Calculated properties

oxidation of the Si-Ge bond in the SiGe cluster model SiH(GeH3)(SiH3)-GeH3 by aqueous peracetic acid, 3 additional explicit water molecules, 1 M etchant, stepwise oxidation, alternative to the lowest pathway found by LC-ωPBE-D3(BJ)/SMD//B3LYP-D4 (remark: this method missed its lab check; rough, as a constrained structure stands in for a saddle; ωB97M-V's barriers for Ge and SiGe are far above those from measured etch rates) → Gibbs free energy barrier at 25 °C (largest rise from the reactants or any preceding minimum) 142.9 kJ/mol
breaking of the Zr-O bond in a cluster model of ZrO2, Zr(OH)3-OZr(OH)3, on reaction with HF in the aqueous phase, explicit solvation by 6 extra H2O, etchant conc. 1 M, alternate mechanism to the lowest found, via initial addition of the new ligand to the metal by r2SCAN-D4/SMD//B3LYP-D4 (remark: this method missed its lab check; the vibrations don't confirm a saddle; the metal has fewer neighbors than in many solids, so may react far more easily than its film; the metal may hold too few waters; ωB97M-V's barriers on metals are below measured ones; forms with a further bridge, which can be much lower, were left out) → Gibbs free energy barrier at 25 °C (largest rise from the reactants or any preceding minimum) 40.5 kJ/mol
aqueous cleavage of the Si-H bond of Si(CH3)3-H (a cluster model of hydrogen-rich SiC or SiCO) by F⁻, associative alternative to the lowest reaction path identified, at 1 M etchant with 3 more explicit waters by PBE0-D3(BJ)/SMD//B3LYP-D4 (remark: this method missed its lab check) → Gibbs free energy barrier at 25 °C (largest rise from the reactants or any preceding minimum) 112.7 kJ/mol
aqueous cleavage of the Si-C bond of Si(OH)2-CH2 in the ring Si(OH)2CH2(SiH2CH2) (a cluster model of SiC or SiCO) by HF, associative attack at 1 molar etchant, with 3 more water molecules included explicitly by ωB97M-V/C-PCM//B3LYP-D4 (remark: this method missed its lab check) → Gibbs free energy barrier at 25 °C (largest rise from the reactants or any preceding minimum) 108.1 kJ/mol, decadic logarithm of the Eyring–Polanyi rate per bond in s⁻¹ at 25 °C with etchant at 1 mol dm⁻³ -6.1
the aqueous cleavage of the Si-Si bond of Si(OH)3-Si(SiH3)(GeH3)2 (a cluster model of SiGe) by F⁻, 3 further explicit waters, etchant at 1 mol/L, associative path by r2SCAN-D4/SMD//B3LYP-D4 (remark: this method missed its lab check) → Gibbs free energy barrier at 25 °C (largest rise from the reactants or any preceding minimum) 36.6 kJ/mol, decadic logarithm of the Eyring–Polanyi rate per bond in s⁻¹ at 25 °C with etchant at 1 mol dm⁻³ 6.4
the aqueous cleavage of the Ge-O bond of Ge(OH)3-OGe(OH)3 (a cluster model of GeO2) by H3PO4, 3 further explicit waters, etchant at 1 mol/L, an alternative to the lowest path found, associative path by LC-ωPBE-D3(BJ)/SMD//B3LYP-D4 (remark: this method missed its lab check) → Gibbs free energy barrier at 25 °C (largest rise from the reactants or any preceding minimum) 41.6 kJ/mol
cleavage of the Si-N bond in Si(NH2)(OH)2-NH2 (Si3N4 cluster model) by aqueous HF in the presence of HCl, +3 explicit H2O, [etchant] = 1 mol/L, preassociated, alternative path 2 (not the lowest), associative by DLPNO-CCSD(T)/CBS//B3LYP-D4 plus ωB97M-V/SMD solvation (remark: this method missed its lab check; ωB97M-V's Si-N barriers are far below those from measured etch rates) → Gibbs free energy barrier at 25 °C (largest rise from the reactants or any preceding minimum) 51.7 kJ/mol
the aqueous cleavage of the Ge-Ge bond of GeH2(GeH3)-GeH3 (a cluster model of germanium) by F⁻, 6 further explicit waters, etchant at 1 mol/L, direct path with no adduct by PBE0-D3(BJ)/SMD//B3LYP-D4 (remark: this method missed its lab check; ωB97M-V's barriers for Ge and SiGe are far above those from measured etch rates) → Gibbs free energy barrier at 25 °C (largest rise from the reactants or any preceding minimum) 149.3 kJ/mol, decadic logarithm of the Eyring–Polanyi rate per bond in s⁻¹ at 25 °C with etchant at 1 mol dm⁻³ -13.4
breaking of the Si-O bond in a cluster model of SiO2, Si(OH)3-OSi(OH)3, on reaction with H3PO4 in the aqueous phase, associative attack at 1 molar etchant, with 2 more water molecules included explicitly by r2SCAN-D4/SMD//B3LYP-D4 (remark: this method missed its lab check) → Gibbs free energy barrier at 25 °C (largest rise from the reactants or any preceding minimum) 77.3 kJ/mol, decadic logarithm of the Eyring–Polanyi rate per bond in s⁻¹ at 25 °C with etchant at 1 mol dm⁻³ -0.7
aqueous cleavage of the Ti-N bond of Ti(OOH)(OH)2-NHTi(OH)3 (a cluster model of titanium nitride in peroxide) by HO2⁻ (keeping its O-O bond), 3 extra explicit H2O, [etchant] = 1 M, incoming ligand coordinates to the metal first by PBE0-D3(BJ)/SMD//B3LYP-D4 (remark: this method missed its lab check; the metal has fewer neighbors than in many solids, so may react far more easily than its film; the metal may hold too few waters; ωB97M-V's barriers on metals are below measured ones; forms with a further bridge, which can be much lower, were left out) → Gibbs free energy barrier at 25 °C (largest rise from the reactants or any preceding minimum) 44.9 kJ/mol, decadic logarithm of the Eyring–Polanyi rate per bond in s⁻¹ at 25 °C with etchant at 1 mol dm⁻³ 4.9
the aqueous cleavage of the Si-Ge bond of SiH2(GeH3)-GeH3 (a cluster model of SiGe) by water, 1 further explicit water, in pure water, direct path with no adduct by DLPNO-CCSD(T)/CBS//B3LYP-D4 plus ωB97M-V/SMD solvation (remark: this method missed its lab check; ωB97M-V's barriers for Ge and SiGe are far above those from measured etch rates) → Gibbs free energy barrier at 25 °C (largest rise from the reactants or any preceding minimum) 153.9 kJ/mol, log10 of the reaction rate per bond in 1/s from the Eyring equation for pure water at 25 °C -14.2
wet-etch step in which aqueous F⁻ breaks the In-O bond of the In2O3 cluster model InCl2(H2O)-OIn(OH)2(H2O), 3 extra explicit H2O, [etchant] = 1 M, incoming ligand coordinates to the metal first by PBE0-D3(BJ)/SMD//B3LYP-D4 (remark: this method missed its lab check; the metal has fewer neighbors than in many solids, so may react far more easily than its film; the metal may hold too few waters; ωB97M-V's barriers on metals are below measured ones; forms with a further bridge, which can be much lower, were left out) → Gibbs free energy barrier at 25 °C (largest rise from the reactants or any preceding minimum) 36.9 kJ/mol, decadic logarithm of the Eyring–Polanyi rate per bond in s⁻¹ at 25 °C with etchant at 1 mol dm⁻³ 6.3
aqueous Si-N bond scission in Si(NH2)2(OH)-NH2 (a cluster representing silicon nitride) by HF in the presence of H3O⁺, with 3 extra waters treated explicitly, 1 mol L⁻¹ preassembled etchant, via an associative path other than the lowest path identified by LC-ωPBE-D3(BJ)/SMD//B3LYP-D4 (remark: this method missed its lab check; ωB97M-V's Si-N barriers are far below those from measured etch rates) → Gibbs free energy barrier at 25 °C (largest rise from the reactants or any preceding minimum) 46.4 kJ/mol
wet-etch step cleaving the Ge-H bond of GeH2(SiH3)-H (SiGe cluster model) with OH⁻ and N(CH3)4⁺ in water, adduct-free direct pathway, 1 M etchant as a preformed complex, 3 added explicit waters by ωB97M-V/SMD//B3LYP-D4 (remark: this method missed its lab check; rough, as its top isn't a saddle; ωB97M-V's barriers for Ge and SiGe are far above those from measured etch rates) → Gibbs free energy barrier at 25 °C (largest rise from the reactants or any preceding minimum) 115.4 kJ/mol, log10 of the Eyring rate constant per bond (s⁻¹) at 25 °C and 1 M preassociated etchant -7.4
aqueous Si-N bond scission in Si(NHSiH3)(NH2)2-NH2 (a cluster representing silicon nitride) by H3PO4 in the presence of H3O⁺, +3 explicit H2O, [etchant] = 1 mol/L, preassociated, alternative path 2 (not the lowest), associative by PBE0-D3(BJ)/SMD//B3LYP-D4 (remark: this method missed its lab check; ωB97M-V's Si-N barriers are far below those from measured etch rates) → Gibbs free energy barrier at 25 °C (largest rise from the reactants or any preceding minimum) 48.8 kJ/mol
H3O⁺-mediated Si–O bond hydrolysis in SiF3–OSiH3 (SiO2 cluster model) in aqueous solution, 1 further explicit water, etchant at 1 mol/L, associative path by DLPNO-CCSD(T)/CBS//B3LYP-D4 plus ωB97M-V/SMD solvation (remark: this method missed its lab check; with so few waters the barrier may be far off) → Gibbs free energy barrier at 25 °C (largest rise from the reactants or any preceding minimum) 109.3 kJ/mol, decadic logarithm of the Eyring–Polanyi rate per bond in s⁻¹ at 25 °C with etchant at 1 mol dm⁻³ -6.4
HF-promoted Si–N hydrolysis of the silicon nitride model cluster Si(NHSiH3)2F-NHSiH3 in water, associative alternative to the lowest reaction path identified, at 1 M etchant with 3 more explicit waters by r2SCAN-D4/SMD//B3LYP-D4 (remark: this method missed its lab check; ωB97M-V's Si-N barriers are far below those from measured etch rates) → Gibbs free energy barrier at 25 °C (largest rise from the reactants or any preceding minimum) 48.6 kJ/mol
HF2⁻-induced Si–Si cleavage of SiH(SiH3)2-SiH3 in water (cluster model for Si), associative attack at 1 molar etchant, with 4 more water molecules included explicitly by LC-ωPBE-D3(BJ)/SMD//B3LYP-D4 (remark: this method missed its lab check) → Gibbs free energy barrier at 25 °C (largest rise from the reactants or any preceding minimum) 134.5 kJ/mol, decadic logarithm of the Eyring–Polanyi rate per bond in s⁻¹ at 25 °C with etchant at 1 mol dm⁻³ -10.8
the aqueous cleavage of the Si-O bond of Si(OSiH3)2F-OSiH3 (a cluster model of SiO2) by NH2OH (by its O), 3 further explicit waters, etchant at 1 mol/L, associative path by ωB97M-V/SMD//B3LYP-D4 (remark: this method missed its lab check) → Gibbs free energy barrier at 25 °C (largest rise from the reactants or any preceding minimum) 72.7 kJ/mol, decadic logarithm of the Eyring–Polanyi rate per bond in s⁻¹ at 25 °C with etchant at 1 mol dm⁻³ 0.1, base-10 logarithm of the second-order rate constant per bond in L/(mol·s) from the Eyring equation at 25 °C and infinite dilution 0.1
reaction SiF3-OZr(OH)3 + OH⁻ (aqueous Si–O cleavage, Zr silicate cluster model), associative attack at 1 molar etchant, with 3 more water molecules included explicitly by ωB97M-V/C-PCM//B3LYP-D4 (remark: this method missed its lab check; the metal has fewer neighbors than in many solids, so may react far more easily than its film; the metal may hold too few waters; forms with a further bridge, which can be much lower, were left out) → Gibbs free energy barrier at 25 °C (largest rise from the reactants or any preceding minimum) 46.0 kJ/mol, decadic logarithm of the Eyring–Polanyi rate per bond in s⁻¹ at 25 °C with etchant at 1 mol dm⁻³ 4.7
wet-etch step in which aqueous OH⁻ with N(CH3)4⁺ cleaves the Ge-Ge bond of GeH2(OH)-GeH3 (cluster model of Ge), 3 more waters included explicitly, 1 mol dm⁻³ etchant with its components already associated, proceeds associatively by PBE0-D3(BJ)/SMD//B3LYP-D4 (remark: this method missed its lab check; ωB97M-V's barriers for Ge and SiGe are far above those from measured etch rates) → Gibbs free energy barrier at 25 °C (largest rise from the reactants or any preceding minimum) 66.9 kJ/mol, log10 of the Eyring rate constant per bond (s⁻¹) at 25 °C and 1 M preassociated etchant 1.1
H2O2 oxidation of the Si-H bond in SiH(NH2)2-H, a cluster model of hydrogen-rich nitride or polysilazane, in water, stepwise oxidation mechanism, 3 additional explicit waters, etchant concentration 1 mol/L by r2SCAN-D4/SMD//B3LYP-D4 (remark: this method missed its lab check) → Gibbs free energy barrier at 25 °C (largest rise from the reactants or any preceding minimum) 64.5 kJ/mol, decadic logarithm of the Eyring–Polanyi rate per bond in s⁻¹ at 25 °C with etchant at 1 mol dm⁻³ 1.5
aqueous reaction Y(OH)2(H2O)-OSi(OH)3 + F⁻ (Y–O cleavage, Y silicate cluster model), 3 extra explicit H2O, [etchant] = 1 M, incoming ligand coordinates to the metal first by PBE0-D3(BJ)/SMD//B3LYP-D4 (remark: this method missed its lab check; the metal has fewer neighbors than in many solids, so may react far more easily than its film; the metal may hold too few waters; ωB97M-V's barriers on metals are below measured ones; forms with a further bridge, which can be much lower, were left out) → Gibbs free energy barrier at 25 °C (largest rise from the reactants or any preceding minimum) 33.5 kJ/mol, decadic logarithm of the Eyring–Polanyi rate per bond in s⁻¹ at 25 °C with etchant at 1 mol dm⁻³ 6.9
wet-etch step in which aqueous F⁻ breaks the Al-N bond of the AlN cluster model AlCl2(H2O)-NHAl(OH)2(H2O), 3 extra explicit H2O, [etchant] = 1 M, incoming ligand coordinates to the metal first by r2SCAN-D4/SMD//B3LYP-D4 (remark: this method missed its lab check; the metal has fewer neighbors than in many solids, so may react far more easily than its film; the metal may hold too few waters; ωB97M-V's barriers on metals are below measured ones; forms with a further bridge, which can be much lower, were left out) → Gibbs free energy barrier at 25 °C (largest rise from the reactants or any preceding minimum) 51.4 kJ/mol, decadic logarithm of the Eyring–Polanyi rate per bond in s⁻¹ at 25 °C with etchant at 1 mol dm⁻³ 3.8
aqueous-phase rupture of the Si–O linkage by H2O in tin silicate modeled as the cluster Si(OH)3-OSn(OH)3, extra explicit H2O: 3, medium: pure water, mechanism: associative by ωB97M-V/C-PCM//B3LYP-D4 (remark: this method missed its lab check; the metal has fewer neighbors than in many solids, so may react far more easily than its film; the metal may hold too few waters; forms with a further bridge, which can be much lower, were left out) → Gibbs free energy barrier at 25 °C (largest rise from the reactants or any preceding minimum) 64.2 kJ/mol, log10 of the reaction rate per bond in 1/s from the Eyring equation for pure water at 25 °C 1.5
breaking of the Si-N bond in a cluster model of SiCN, SiF3-N(CH3)2, on reaction with H3PO4 in the aqueous phase, associative alternative to the lowest reaction path identified, at 1 M etchant with 3 more explicit waters by PBE0-D3(BJ)/SMD//B3LYP-D4 (remark: this method missed its lab check; ωB97M-V's Si-N barriers are far below those from measured etch rates) → Gibbs free energy barrier at 25 °C (largest rise from the reactants or any preceding minimum) 71.4 kJ/mol
Si–O scission in Si(OH)3-OH by HF(aq), associative attack at 1 molar etchant, with 4 more water molecules included explicitly by ωB97M-V/SMD//B3LYP-D4 (remark: this method missed its lab check) → Gibbs free energy barrier at 25 °C (largest rise from the reactants or any preceding minimum) 60.4 kJ/mol, decadic logarithm of the Eyring–Polanyi rate per bond in s⁻¹ at 25 °C with etchant at 1 mol dm⁻³ 2.2, base-10 logarithm of the second-order rate constant per bond in L/(mol·s) from the Eyring equation at 25 °C and infinite dilution 2.2
the aqueous cleavage of the Al-N bond of Al(OH)2(H2O)-NHAl(OH)2(H2O) (a cluster model of AlN) by H2SO4, 3 further explicit waters, etchant at 1 mol/L, its parts already together, a path on which the metal first binds the new group by ωB97M-V/C-PCM//B3LYP-D4 (remark: this method missed its lab check; the metal has fewer neighbors than in many solids, so may react far more easily than its film; the metal may hold too few waters; ωB97M-V's barriers on metals are below measured ones; forms with a further bridge, which can be much lower, were left out) → Gibbs free energy barrier at 25 °C (largest rise from the reactants or any preceding minimum) 82.2 kJ/mol, log10 of the Eyring rate constant per bond (s⁻¹) at 25 °C and 1 M preassociated etchant -1.6
the aqueous cleavage of the Ga-N bond of Ga(OH)F(H2O)-NHGa(OH)2(H2O) (a cluster model of GaN) by HF, 3 further explicit waters, etchant at 1 mol/L, a path on which the metal first binds the new group by LC-ωPBE-D3(BJ)/SMD//B3LYP-D4 (remark: this method missed its lab check; the metal has fewer neighbors than in many solids, so may react far more easily than its film; the metal may hold too few waters; ωB97M-V's barriers on metals are below measured ones; forms with a further bridge, which can be much lower, were left out) → Gibbs free energy barrier at 25 °C (largest rise from the reactants or any preceding minimum) 65.9 kJ/mol, decadic logarithm of the Eyring–Polanyi rate per bond in s⁻¹ at 25 °C with etchant at 1 mol dm⁻³ 1.2
oxidation of the Ge-Si bond in the SiGe cluster model Ge(OH)F2-SiH3 by aqueous peracetic acid, 3 additional explicit water molecules, 1 M etchant, stepwise oxidation, alternative to the lowest pathway found by ωB97M-V/SMD//B3LYP-D4 (remark: this method missed its lab check; rough, as a constrained structure stands in for a saddle; ωB97M-V's barriers for Ge and SiGe are far above those from measured etch rates) → Gibbs free energy barrier at 25 °C (largest rise from the reactants or any preceding minimum) 68.0 kJ/mol
the aqueous cleavage of the Si-N bond of SiH(OH)2-NHSiH3 (a cluster model of silicon nitride) by HF2⁻ with NH4⁺, 3 further explicit waters, etchant at 1 mol/L, its parts already together, an alternative to the lowest path found, associative path by ωB97M-V/SMD//B3LYP-D4 (remark: this method missed its lab check; ωB97M-V's Si-N barriers are far below those from measured etch rates) → Gibbs free energy barrier at 25 °C (largest rise from the reactants or any preceding minimum) 52.3 kJ/mol
wet-etch step in which aqueous H2O2 breaks the Hf-O bond of the HfO2 cluster model Hf(OH)2F-OHf(OH)3 while keeping its own O-O bond, 3 extra explicit H2O, [etchant] = 1 M, incoming ligand coordinates to the metal first by r2SCAN-D4/SMD//B3LYP-D4 (remark: this method missed its lab check; the metal has fewer neighbors than in many solids, so may react far more easily than its film; the metal may hold too few waters; ωB97M-V's barriers on metals are below measured ones; forms with a further bridge, which can be much lower, were left out) → Gibbs free energy barrier at 25 °C (largest rise from the reactants or any preceding minimum) 57.4 kJ/mol, decadic logarithm of the Eyring–Polanyi rate per bond in s⁻¹ at 25 °C with etchant at 1 mol dm⁻³ 2.7